{"compound": "Ni(Me-amd)2 adsorbed on Ni/Si-terminated NiSi(111) precovered with 2.6 N(CH3)2 per nm²", "system": "1.54 nm² cell, Me-amd: N,N'-dimethylacetamidinate", "method": "rev-vdW-DF2", "remark": "the surface itself rearranges; a bond is so stretched that an adsorbate may be little more than its pieces; the layer rearranges into a higher form than its reference, and a lower one may exist", "shortest bond from adsorbate Ni to surface Si [Å]": 2.15, "shortest bond from adsorbate Ni to surface Ni [Å]": 2.54, "shortest bond from adsorbate N to surface Ni [Å]": 2.02, "shortest bond from adsorbate N to surface Si [Å]": 1.87, "longest C-N bond length within the adsorbate [Å]": 1.46, "longest C-C bond length within the adsorbate [Å]": 1.51}